Simulation summary

We ran GGA-PBEsol on the (10-10) surface of Ni2CuIn2 [P-3m1] (7.1 Å film) and found that its E_vac − EF is 4.44 eV.

We ran GGA-PBEsol on the (100) surface of AuCu2SiS4 [I-42m] (13.4 Å film) and found that its E_vac − EF is 6.04 eV.

When the (112̄0) surface plane of Nb₂CN [P6̄m2] (6.0 Å thick film) is calculated with GGA-PBEsol, the E_vac − EF is 3.99 eV.

When the (101) surface of Sr2Cu6As5 [I4/mmm] (12.4 Å film) is calculated with rev-vdW-DF2 (remark: doubtful: the cells may differ in a second way, such as a distortion that only some of them made, so their differences needn't come from the stated change), the E_vac − EF is 4.37 eV.

We ran HSE on the (112̄0) surface plane of intermetallic AuPd₂InSn₂ [P3̄m1] (6.8 Å thick film) and found that its E_vac − EF is 4.43 eV.

When the (0001) surface plane of intermetallic SrHg₃ [P6₃/mmc] (7.6 Å thick film) is calculated with r²SCAN, the E_vac − EF is 3.50 eV.

We ran GGA-PBEsol on the (010) surface plane of WTi₂VC₄ (tungsten titanium vanadium carbide) [C2/m] (7.5 Å thick film) and found that its E_vac − EF is 4.11 eV.

We ran vdW-DF3-opt2 on the (100) surface plane of intermetallic MgPt₂Al [I4/mmm] (6.1 Å thick film) and found that its E_vac − EF is 4.57 eV.

We ran r²SCAN on the (110) surface plane of intermetallic ZrIrNiAl [F4̄3m] (6.6 Å thick film) and found that its E_vac − EF is 4.09 eV.

When a neutral vacancy on the Hf sublattice (V_Hf) (10-fold site) in a sheet of Hf₃Se₂ (hafnium selenide) (20-site supercell) is calculated with r²SCAN, the E_vac − EF is 4.27 eV.

We ran r2SCAN+rVV10 on the (100) surface plane of BaMnCoP₂ (barium manganese cobalt phosphide) [I4̄m2] (3.8 Å thick film) and found that its E_vac − EF is 3.85 eV.

We ran DFT-LDA on the (010) surface plane of Ti₃VC₂N₂ [C2/m] (7.5 Å thick film) and found that its E_vac − EF is 3.67 eV.